trigonal Ac2SeTeF2 (P-3m1, No. 164); hybrid DFT (HSE06); formation energy: -3.18 eV per atom
hexagonal GePBr (P63mc, No. 186); r²SCAN+D3(BJ) (remark: without LO-TO splitting); highest zone-center phonon: 361 cm⁻¹
monoclinic C8H32B6CrO2 (P21/c, No. 14); rVV10 (remark: not the ground state; doubtful: a reported test of magnetic order or of stability may not show what is said of it); magnetic moment: 0.04 μB per atom
orthorhombic In5PAs4 (Imm2, No. 44); MACE-MPA-0 (machine-learned potential); shear modulus (Hill average): 22.25 GPa; Young's modulus (Hill average): 58.94 GPa; Poisson's ratio (Hill average): 0.325; Vickers hardness (empirical estimate): 3.359 GPa; longitudinal speed of sound in a polycrystal: 4.069 km/s; transverse speed of sound in a polycrystal: 2.073 km/s
hexagonal Ta4Mo3 (P6/mmm, No. 191); DFT (r2SCAN); density of states within about 0.2 eV of the Fermi level: 0.880 states/eV per atom; shear modulus (Hill average): 61.29 GPa; Young's modulus (Hill average): 168.6 GPa; elastic constant C11: 338.1 GPa; elastic constant C12: 205.6 GPa; elastic constant C13: 148.4 GPa
orthorhombic Cd3MnS3Se (Amm2, No. 38), (001) biaxial strain, ε = -1%; MACE-MPA-0 (machine-learned potential); energy relative to the unstrained cell: 0.646 meV/atom; mean in-plane stress, positive in tension: -0.401 GPa
orthorhombic Rh2PbAs (Pmc21, No. 26), same cell size and shape as Rh2GeAs; r²SCAN+SOC; density of states within about 0.2 eV of the Fermi level: 0.224 states/eV per atom
trigonal Ga3Al3P4Sb2 (P3m1, No. 156); hybrid DFT (HSE06); elastic Debye temperature: 389.6 K
monoclinic BaSrLaNbO6 (Cm, No. 8); DFT (r2SCAN); formation energy: -3.34 eV per atom
ZrNiCuSi2 (I-4m2); hybrid DFT (HSE06); density of states within about 0.2 eV of the Fermi level: 0.197 states/eV per atom; shear modulus (Hill average): 95.06 GPa; Young's modulus (Hill average): 240.3 GPa; elastic constant C11: 266.2 GPa; elastic constant C12: 108.6 GPa; elastic constant C13: 123.4 GPa
rhombohedral CaSbO3 (R-3, No. 148); DFT-PBEsol; shear modulus (Hill average): 57.79 GPa; Young's modulus (Hill average): 150.8 GPa; elastic constant C11: 240.2 GPa; elastic constant C12: 117.7 GPa; elastic constant C13: 79.88 GPa
Ti2Ir2Co2CdGa (P-4m2); PET-OMat-S (machine-learned potential); shear modulus (Hill average): 54.48 GPa; Young's modulus (Hill average): 149.1 GPa; elastic constant C11: 276.8 GPa; elastic constant C12: 103.0 GPa; elastic constant C13: 181.4 GPa; elastic constant C33: 212.8 GPa
monoclinic Nb2SnReSe8 (Cm, No. 8); r²SCAN+rVV10; volume: 22.8 Å³ per atom
tetragonal HfZrPt12In2 (I4/mmm, No. 139); DFT-PBEsol; elastic constant C33: 325.2 GPa; elastic constant C44: 109.3 GPa; Poisson's ratio (Hill average): 0.331; longitudinal speed of sound in a polycrystal: 4.400 km/s; transverse speed of sound in a polycrystal: 2.211 km/s; elastic Debye temperature: 293.6 K
monoclinic MgHg2S3 (Cc, No. 9); PET-OMat-S (machine-learned potential); bulk modulus: 51 GPa
Nb4Mo3Ni2 (P-3m1), -1.5% uniaxial strain along [1-100]; r²SCAN+SOC; density of states within about 0.2 eV of the Fermi level: 1.025 states/eV per atom